First-principles data

crystal  space group  case  functional  remark  result
SrMg3La2  P4/mmm  -  v2-sregTM  -  density of states within about 0.2 eV of the Fermi level 0.929 states/eV per atom
SrMgZn  -  (001) surface slab, ca. 8 Å thick, in the ordered crystal's own setting, outermost Sr sites occupied by Ba  r²SCAN  -  density of states within about 0.2 eV of the Fermi level 0.873 states/eV per atom
Sr2Pt4Si3  I-4m2  (100) surface, 6.2 Å film  WC  -  density of states within about 0.2 eV of the Fermi level 0.620 states/eV per atom
YMnVSi2  I-4m2  (100) surface, 5.7 Å film  GGA-PBEsol  doubtful: the cells may be in different spin or electronic states, so their differences needn't come from the stated change  density of states within about 0.2 eV of the Fermi level 0.732 states/eV per atom; spin polarisation near the Fermi level -6.54 %; largest spin moment on one atom 2.392 μB
(10-10) ZrNiAl-type GdPdAl surface  -  thickness t = 6.2 Å  HSE06  doubtful  density of states within about 0.2 eV of the Fermi level 0.541 states/eV per atom
UBi2  P4/nmm  (100) surface, 4.4 Å film  LDA  not the ground state  density of states within about 0.2 eV of the Fermi level 3.732 states/eV per atom; spin polarisation near the Fermi level 90.37 %; largest spin moment on one atom 1.939 μB
ZrTiSn  P-62m  (10-10) surface, 6.4 Å film  GGA-PBEsol  -  density of states within about 0.2 eV of the Fermi level 1.740 states/eV per atom
CaGa4  C2/m  (010) surface, 12.1 Å film  r2SCAN+SOC  -  density of states within about 0.2 eV of the Fermi level 0.315 states/eV per atom
(100) YNiP2 surface  I-4m2  thickness t = 5.7 Å  r2SCAN+rVV10  -  density of states within about 0.2 eV of the Fermi level 0.534 states/eV per atom
TiMoSe4  Cm  -  vdW-DF3-opt2  -  density of states within about 0.2 eV of the Fermi level 0.616 states/eV per atom
(11-20) PdNiAuIn2 surface  P3m1  thickness t = 8.7 Å  HISS  doubtful  density of states within about 0.2 eV of the Fermi level 0.360 states/eV per atom
(110) ZrPd4Zn5 surface  P4/mmm  thickness t = 8.7 Å  BEEF-vdW  -  density of states within about 0.2 eV of the Fermi level 0.524 states/eV per atom